Simulation summary

Compound  Symmetry  Functional  Remark  Heat of formation [eV/atom]
MgPd3Pt2  P-3m1  HSE06  -  -0.4
Pb2Sn2CaS5  Imm2, orthorhombic  HSE06  -  -0.8
PtRh2ScB  P4/mmm, tetragonal  optB88-vdW  doubtful: it includes the strain energy of another functional's geometry  -0.8
CdHgZn5O7  R3m  HSE06  -  -1.2